* zinc-blende gallium(III) arsenide, V_Ga defect, charge 0, spin 3/2, about C3v symmetry, nucleus: As with 4 Ga at 2.45 to 2.47 Å, 6.9 Å from the atom with the most spin, mean of 6 alike: HSE06 CQ(⁷⁵As) 15.1 MHz, EFG asymmetry (Vxx − Vyy)/Vzz 0.53, Voronoi atomic spin population ρ 0.044 electrons, local s-channel spin population (PAW-sphere projection) 0.001 electrons, p-projected spin magnetization within the atom's PAW sphere 0.026 electrons